When V3NiP2 (space group Pm) is calculated with PBE, the theoretical k-mesh bandgap (can be wider than the actual bandgap, values under 0.1 eV given as 0) is 0.00 eV.
We ran PBE on Cr2Pt3P2 (space group C2/c) and found that its theoretical k-mesh bandgap (can be wider than the actual bandgap, values under 0.1 eV given as 0) is 0.00 eV.
We ran PBE+U on Ti2CrNiO6 (space group R3) and found that its theoretical k-mesh bandgap (can be wider than the actual bandgap, values under 0.1 eV given as 0) is 0.00 eV.
When GdNiIrGe2 (space group P4/nmm) is calculated with PBE+U, the theoretical k-mesh bandgap (can be wider than the actual bandgap, values under 0.1 eV given as 0) is 0.00 eV.